{"formula": "η-carbide W6Ni6C", "xc": "r²SCAN", "Tc with μ* = 0.10 [K]": 0.29, "Tc with μ* = 0.16 [K]": 0.00}